Computed values

We ran r²SCAN on HfNi4Zn (F-43m) and found that its density is 10.66 g/cm³, its mean distance to the nearest neighbour is 2.488 Å, its lattice constant a is 6.682 Å and its mean distance from the Ni site to its 6 nearest neighbours is 2.362 Å.

We ran LDA on BiSeI (P21/m) and found that its onset of strong absorption (10 per μm) is 1.938 eV, its reflectance at 589 nm is 44.41 %, its refractive index at 589 nm is 4.887, its extinction coefficient at 589 nm is 0.712, its refractive index at 193 nm is 0.909 and its extinction coefficient at 193 nm is 1.285.

When Cu3IrIn8 (Pm-3m) (at 4.5 GPa) is calculated with PBEsol, the calculated band gap is 0.00 eV.

When TaMoRu3Co3 (P-4m2) (+2.25% shear, axes [100] and [001]) is calculated with PET-OMat-S (machine-learned potential), the energy relative to the unstrained cell is 3.428 meV/atom and the shear stress is 3.667 GPa.

We ran PBEsol on InAl6Sb7 (R3) (lattice parameters set to InGa6Sb7 values) and found that its hole mass (harmonic mean over directions) is 0.165 m_e.

We ran LDA on MnPdSb4 (P2/m) (parallel spin configuration) and found that its density of states within about 0.4 eV of the Fermi level is 0.518 states/eV per atom and its largest spin moment on one atom is 0.003 μB.

We ran HSE06 on rock-salt CdS (Fm-3m) (-3% biaxial strain in the (110) plane) and found that its density is 6.096 g/cm³, its mean distance to the nearest neighbour is 2.648 Å, its shortest distance from S to its first shell of neighbours is 2.648 Å, its longest distance from S to its first shell of neighbours is 2.729 Å and its strain normal to the (110) plane is 2.850 %. When unstrained CdS (phase not stated) is measured, the density is 4.82 g/cm³ (single crystal, hexagonal, class 6mm).

When Fe4Pt5Ni (P4/mmm) (at 6 GPa) is calculated with r²SCAN, the net moment is 1.53 μB/atom.

We ran HISS on LiIrSi2O6 (R3) and found that its calculated smallest direct gap is 6.042 eV and its hole mass (harmonic mean over directions) is 2.723 m_e.

We ran PBEsol+DMFT on Mo4GaC2P (P-6m2) and found that its calculated band gap is 0.00 eV.

We ran HSE03 on Sc5Co4Pb (P4/mmm) (remark: doubtful: it relaxed to a cell whose proportions differ from the given one's by over 8%) and found that its volume is 18.1 Å³/atom.

We ran r²SCAN on Ti2PtPdGa2 (P-6m2) and found that its density of states within about 0.2 eV of the Fermi level is 0.590 states/eV per atom.

When Cd2Hg2SSe3 (R3m) is calculated with PET-MAD-S 1.6 (machine-learned potential), the lowest optical phonon at the zone centre (negative if imaginary) is 18.89 cm⁻¹.

When La2Cu2AlGa5 (Amm2) (uniaxial [001] strain of +1.2%) is calculated with PBEsol, the volume is 18.7 Å³/atom.

We ran r2SCAN0 on C22H18B2 (P2_1/c) (under 4 GPa pressure) and found that its calculated smallest direct gap is 3.494 eV.

When Fe3Co2Zn3 (R3m) (under 3 GPa pressure) is calculated with r²SCAN, the density of states within about 0.2 eV of the Fermi level is 0.752 states/eV per atom, the spin polarisation near the Fermi level is -57.87 % and the largest spin moment on one atom is 2.743 μB.

When tetragonal strontium hafnate (under 3 GPa pressure) is calculated with DD-r2SCANH, the calculated band gap is 6.63 eV. Experimentally, SrHfO3 (cubic perovskite, Pm-3m) at ambient pressure has a band gap of 6.1 eV.

When CaBaTi2O6 (P4mm) (lattice parameters set to CaPbTi2O6 values) is calculated with r2SCAN0, the calculated smallest direct gap is 5.155 eV.

We ran r²SCAN on TaW7 (C2/m) (uniaxial [100] strain of +0.8%) and found that its volume is 16.2 Å³/atom.

When In4NP2As (Pm) (-3% biaxial strain in the (100) plane, other dimensions held) is calculated with SG4, the energy relative to the unstrained cell is 24.27 meV/atom and the mean in-plane stress, positive in tension is -5.881 GPa.

We ran r²SCAN on stannic oxide (I4/m) and found that its density is 5.501 g/cm³, its mean distance to the nearest neighbour is 2.057 Å, its lattice constant a is 10.67 Å, its lattice constant c is 3.197 Å and its mean distance from the Sn site to its 6 nearest neighbours is 2.080 Å. Experiment gives SnO2 (cassiterite, P42/mnm) a density of 7 g/cm³ (synthetic).

We ran PET-MAD-S 1.6 (machine-learned potential) on PbSnS3 (Cmcm) and found that its lowest optical phonon at the zone centre (negative if imaginary) is 35.93 cm⁻¹.

We ran HSE06 on SnHg3S4 (P-43m) (under biaxial strain of -1% in the (001) plane) and found that its density is 6.366 g/cm³, its mean distance to the nearest neighbour is 2.600 Å, its shortest distance from Sn to its first shell of neighbours is 2.751 Å, its longest distance from Sn to its first shell of neighbours is 2.751 Å and its strain normal to the (001) plane is 1.519 %.

We ran PBEsol on pyrochlore Sc2Si2O7 (Fd-3m) and found that its mean electron mass is 1.71 m_e.